Computed values

| Crystal | Theory | Remark | Closest Pt separation at the energetically most favourable adsorption site [Å] | Adatom height at the lowest-energy site, relative to the outermost atom of the clean surface [Å] | Bader charge at the lowest-energy site [e] | Absolute Hirshfeld spin moment of the adatom at its most stable site [Bohr magnetons] | E_hcp − E_fcc [eV] |
|---|---|---|---|---|---|---|---|
| a single Ti adatom on Pt(111) | r2SCAN+rVV10 | the program warned about an electronic state | 2.33 | 1.64 | 1.46 | 0.00 | -0.029 |